Calculated properties

harmonic transition-state theory on r2SCAN+rVV10//rev-vdW-DF2 run on reaction CH* → C* + H* on Si-terminated tetragonal MoSi2(112) (remark: the same calculation in rev-vdW-DF2 missed its lab check on barriers; the surface itself rearranges) finished: log10(k_f/s⁻¹) at 200 °C = -6.5, log10(k_f/s⁻¹) at 300 °C = -3.0, log10(k_f/s⁻¹) at 400 °C = -0.6, log10 of the reverse reaction rate per site in s⁻¹ at unit coverages and 300 °C = 5.1
HSE06 on r2SCAN+rVV10 geometries run on Ti-substituted Pca2₁ ZrO2, 6.25% of cation sites, stress-free, one quasi-random Zr30Ti2O64 cell, uniform polarization reversal through the tetragonal structure finished: calculated band-gap energy (at the transition state) = 4.83 eV
r2SCAN molecular dynamics run on clean Si(100)-p(2×2) with buckled dimers, one impact of a neutral 50 eV Ar atom, incident along the normal, aimed at a point 0.1 Å from the middle of the widest gap between the top atoms, on a line that passes 2.00 Å from Si 1.4 Å below the top and 0.10 Å from Si 2.7 Å below the top, slab at 0 K, depths below the host's highest atom, negative above it (remark: one trajectory, not a mean) finished: distance of the incident particle from the nearest target atom 26.6 fs into the simulation = 1.37 Å, distance of the incident particle from the nearest target atom 29.8 fs into the simulation = 1.58 Å, distance of the incident particle from the nearest target atom 177.4 fs into the simulation = 2.69 Å, distance of the incident particle from the nearest target atom 345.4 fs into the simulation = 2.75 Å, distance of the incident particle from the nearest target atom 495.4 fs into the simulation = 3.11 Å, distance of the incident particle from the nearest target atom 609.4 fs into the simulation = 3.82 Å
r2SCAN + T-matrix and Boltzmann transport run on beta-Ga2O3 (space group C2/m), interstitial Fe, charge +1, 3 unpaired electrons, no free-carrier scattering, averaged over directions (remark: this method missed its lab check on dopants that give free carriers; the defect's scattering is probably a little low; leaves out scattering by the defect's spin or reorientation; rough, as an atom is too loosely held to be harmonic) finished: n_defect for a 10% reduction in κ_L at room temperature = 2.6e+19 per cm³, n_defect for a 50% reduction in κ_L at room temperature = 4.3e+20 per cm³
r2SCAN+rVV10 run on wurtzite GaN with Mg on 8.33% of the cation sites and Ta on 4.17% of the cation sites, stress-free, one quasi-random Ga42Mg4Ta2N48 cell finished: crystal volume per cation-sublattice site = 23.06 Å3, axial ratio c/a = 1.621, mean internal coordinate u = 0.3778
HSE06 on r2SCAN geometries run on amorphous In-Ga-Zn oxide (In:Ga:Zn = 2:1:3), O atom (neighbours Zn at 1.91 Å (which has 3 O), Zn at 1.92 Å (5 O), Zn at 1.96 Å (5 O), Zn at 2.36 Å (4 O); 2.6 Å from the defect) at interstitial H (charge 0; as H on metal; nearest metals Zn at 1.7 Å, Zn at 1.8 Å, Zn at 2.1 Å, Zn at 3.5 Å and Ga at 3.5 Å) (remark: a learned potential made the glass; the structure isn't a minimum in HSE06; this form is never the stable one in HSE06) finished: integrated s spin density within the atom's PAW sphere = 0.004 electrons, n_p↑ − n_p↓ within the atomic PAW sphere = 0.134 electrons
RPBE ΔSCF on r2SCAN+rVV10 geometries run on bare NiSi(010), in the setting Pnma, whose b is the shortest axis, C atom (bonded to 2 C and O, and to Ni of the surface) of intact adsorbed hexafluoroacetylacetone (enol), coverage 0.89 per nm² (remark: not checked against measurements; the thin slab distorts; the surface is metastable, as it has a lower form) finished: core-level C 1s binding-energy shift (relative to C bonded to O and 2 C in gaseous Hhfac, 1.23, 1.43 and 1.54 Å from its heavy neighbours, after adding the adsorbate-free surface's work function) = -3.44 eV
rev-vdW-DF2 run on elementary step CH2CCHCH* + * → CHCHCCH* + H* on Ru(10-15) finished: d(C–H) at the transition state for the bond being cleaved = 1.67 Å, ν_imag of the transition state (magnitude, slab frozen) = 682 cm-1, net atomic Bader charges summed over the adsorbate in the transition state = -0.95 e, zero-point energy correction to the forward activation energy = -0.16 eV
rev-vdW-DF2 run on reaction Al(iPr-amd)(CH3)* → Al(CH3)* + iPr-amd* on Al-terminated θ-CuAl2(001), iPr-amd: N,N'-diisopropylacetamidinate (remark: this method missed its lab check; the saddle has no imaginary mode on a rigid slab) finished: energy barrier for the surface reaction from the adsorbed initial state = 0.97 eV
DFT (r2SCAN) run on amorphous gallium zinc oxide with an atomic Ga:Zn ratio of 5:1, O atom (bonded to 3 Ga; 2.66 Å from the defect) at an O vacancy holding two H (charge 0; as two H on metals; the missing O was bonded to 3 Ga; nearest metals Ga at 1.6 Å, Ga at 2.0 Å, Ga at 2.1 Å, Ga at 3.5 Å and Ga at 3.5 Å) (remark: such values missed their lab check; a learned potential made the glass) finished: C_Q (e²qQ/h) of ¹⁷O = 4.21 MHz, η (EFG) = 0.59
DD-PBE0 on HSE06 geometries run on zinc-blende SiGe (space group F-43m), Cu_Si center, an ordered alloy, charge -2, spin 1/2, about Cs symmetry, nucleus: Si with 4 Ge at 2.39 to 2.41 Å, 5.96 Å from the atom with the most spin finished: net unpaired spin inside the atomic Voronoi polyhedron = 0.011 electrons
DD-r2SCAN run on monoclinic HfO2, Os_Hf center, in its lowest form at each charge (remark: not checked against measurements) finished: V_rel (q = -1, E_F = VBM) = 2.1 Å3, V_rel (q = -1, E_F = CBM) = 0.9 Å3